compound, symmetry, case, method, remark, result
orthorhombic VSe, Cmcm, "substitutional Au impurity at the vanadium site, 1 in 16", r²SCAN+D3(BJ), doubtful: it includes the strain energy of another functional's geometry, energy of substitution 2.9 eV
tetragonal Ta3V2C5, I4/mmm, -, PBEsol, -, lowest zone-centre optic mode frequency (negative when imaginary) 92.81 1/cm
monoclinic CsZnAs, C2/m, "substitutional Si impurity at the As site, 1 in 12", HSE06, "doubtful: a missing or small moment may come from starting with too little spin, or none", theoretical maximum bandgap in the neighbourhood of the Fermi energy 1.331 eV; total spin moment ms of the cell 0.000 μ_B; max. atomic spin moment ms 0.000 μ_B
tetragonal BaYBi, I4/mmm, -, PBEsol, -, volume 36 Å3/atom
cubic ZrCo2Al, Fm-3m, "(110) facet, 8.5 Å film", LDA, -, theoretical band-gap energy 0.0 eV
orthorhombic Cr3C2, Cmcm, "substitutional Cu impurity at the Cr site (site 1 of 2), 1 in 18", r2SCAN, -, N(E) within ~0.4 eV of EF 0.711 states/eV per atom
tetragonal Cu5AlP, P4/mmm, -, r²SCAN+D3(BJ)-ATM, -, N(E) within ~0.4 eV of EF 0.289 states/eV per atom
monoclinic Mg2YIn3, C2/m, "substitutional Sn impurity at the In site (next to 4 In, 4 Mg and 4 Y), 1 in 18", PBEsol, -, N(E) within ~0.4 eV of EF 0.399 states/eV per atom